First-principles data

LDA predicts that the (111) surface plane of fcc Ni (5.9 Å film) has a density of states within about 0.2 eV of the Fermi level of 1.834 states/eV per atom, a spin polarisation near the Fermi level of -83.08 % and a largest spin moment on one atom of 0.772 μB.